DFT (r2SCAN) gives tetragonal Sr2CaPBi (space group P4/mmm, no. 123) a computed band gap of 0.3 eV.
hybrid DFT (HSE06) predicts that rhombohedral Pt2NiCo2 (space group R3m, no. 160) (on the lattice of Co2NiAl2) has a computed band gap of 0.0 eV.
DFT (r2SCAN) gives monoclinic GaNaCl3Br (space group Cm, no. 8) (-3.6% uniaxial strain along [010]) a computed band gap of 4.5 eV.
HSE06+D3 predicts that SiSeS (space group Pccm) has a computed band gap of 3.1 eV.
hybrid DFT (HSE06) gives monoclinic TiAlLaO5 (space group C2/c, no. 15) (+3% biaxial strain in the (001) plane) a computed band gap of 5.1 eV.
DD-PBE0 gives monoclinic CdBH5 (space group C2/c, no. 15) a computed band gap of 4.3 eV.
AM05 gives cubic MoMn4Ti (space group F-43m, no. 216) a computed band gap of 0.0 eV.
hybrid DFT (HSE06) gives tetragonal AuPt5P (space group P4/mmm, no. 123) a computed band gap of 0.0 eV.
HSE06+D3 gives triclinic C13H12N2O2 (space group P-1, no. 2) (+0.8% biaxial strain in the (001) plane) a computed band gap of 3.6 eV.
MS2 predicts that monoclinic Sn2PbMgSe4 (space group P2/m, no. 10) has a computed band gap of 0.0 eV.
PBEsol0 gives cubic BTO (space group Pm-3m, no. 221) (+4.5% shear strain between [001] and [110]) a computed band gap of 3.7 eV. In experiments on unstrained BaTiO3 (Pm-3m), the band gap is 3.41 eV (thermal gap from high-temperature equilibrium conductivity (above 600 C), conductivity minimum vs PO2).
HSE12s gives cubic SnTi3 (space group Pm-3m, no. 221) (-0.8% biaxial strain in the (001) plane) a computed band gap of 0.0 eV.